| Crystal | Space group | Method | Result |
|---|---|---|---|
| Ba₃CaFe₂O₉ | P6₃/mmc | hybrid DFT (HSE06) | computed minimum vertical gap between the valence and conduction bands 2.88 eV |
| Ag₂HgGeTe₃Se | Cm | GW (G0W0@HSE06) | computed minimum vertical gap between the valence and conduction bands 0.64 eV; Z factor at the valence band edge 0.74; QP weight at the CBM 0.75; computed electronic band gap E_g with SOC included 0.57 eV; computed direct gap E_g,dir with spin-orbit coupling included 0.57 eV |